Simulation summary

According to r²SCAN, RbNi12Cu3Zn7Te2 in P4/mmm has a mean atomic volume of 13.9 Å^3/atom.
According to r2SCAN+rVV10, K4Sb3Te8Y in R-3m has a mean atomic volume of 34.7 Å^3/atom.
According to r2SCAN+rVV10, aluminium antimonate in P2/c has a mean atomic volume of 9.9 Å^3/atom.
At the HSEsol level, Ag15BCCd8Ge8Se31 in P1 shows a mean atomic volume of 24.8 Å^3/atom.
According to r²SCAN, B2Co9Ge4 in I-42m has a mean atomic volume of 10.7 Å^3/atom.
According to r²SCAN, Ca2GdTaO6 in P21 has a mean atomic volume of 13.2 Å^3/atom.
According to r²SCAN, intermetallic Ba2ZnGa in P21/m has a mean atomic volume of 34.4 Å^3/atom.
According to r2SCAN+rVV10, silver niobium sulfide (Ag3NbS4) in P-43m has a mean atomic volume of 26.8 Å^3/atom.